* Pb3TiO5 (P21, No. 4): r²SCAN magnetization M 0.00 μB per atom